First-principles data

Formula	Space group	Method	Net magnetic moment [μB/atom]
BaNbO2N	P4mm	r2SCAN+rVV10	0.00
cubic Ba₂SbCl	Fm-3m, cubic	r2SCAN+rVV10	0.00
monoclinic Na₂(ClO₄)₂·H₂O	C2/c, monoclinic	r2SCAN+rVV10	0.00
CaHfNi2Sb2	R3m	r²SCAN	0.00